First-principles data

| formula | symmetry | case | functional | result |
|---|---|---|---|---|
| orthorhombic perovskite bismuth indate | Pna21, no. 33 | - | DFT-LDA | theoretical minimum direct energy gap 3.009 eV |
| TaRu5Si4 | P4/mmm | - | optB88-vdW | cell volume per atom 13 Å3/atom |
| As5 B6 N1 | P31m, no. 157 | - | GGA-PBEsol | total (electronic + ionic) dielectric constant 10 |
| Fe3 P1 Pd1 | Pm-3m, no. 221 | - | PBEsol+DMFT | theoretical energy gap 0.0 eV |
| Y3ScPt4 | P4/mmm | - | GGA-PBEsol | heat of formation -1.2 eV atom⁻¹ |
| Au1 Ca1 Sb1 Sr1 | F-43m, no. 216 | [100] axis strained uniaxially by -0.75% | DFT-LDA | strain-induced change in total energy 0.304 meV per atom; axial stress under uniaxial loading (tensile positive) -0.465 GPa |
| Ca1 Mg2 Se3 | P-3m1, no. 164 | - | GGA-PBEsol | bulk modulus B 61 GPa |
| KSr2InBr6 | R3 | - | r²SCAN | cell volume per atom 39 Å3/atom |
| Ge1 Hf1 N4 Pb2 | Cm, no. 8 | - | r²SCAN | lowest optical-branch frequency at the BZ center (negative for an imaginary mode) 58.57 cm⁻¹ |
| Rh2Au3 | I4/mmm | - | SOGGA | cell volume per atom 15 Å3/atom |
| Hf1 Nb1 Sn1 | I4/mmm, no. 139 | - | N12 | cell volume per atom 20 Å3/atom |
| ordered Cs0.5Rb0.5Te | Pmc21, no. 26 | - | PET-OMat-S+D3(BJ) (machine-learned potential) | cell volume per atom 41 Å3/atom |